Simulation summary

According to r²SCAN, an As vacancy in the interface region of Al2O3 on As-terminated In0.5Ga0.5As(001) (interface 1 (Al2O3 on the upper As-terminated (001) face of In0.5Ga0.5As), 3.8 Å into In0.5Ga0.5As, bonded to 2 Ga + 2 In) (remark: one site in one model; one charge is only metastable; includes a wider rearrangement of the stack; the same calculation in HSE06 missed its lab check) has a transition level above valence band of In0.5Ga0.5As (+3/+1) of -0.51 eV, a transition level above valence band of In0.5Ga0.5As (+2/+1) of -0.92 eV and a transition level above valence band of In0.5Ga0.5As (+1/0) of 0.34 eV.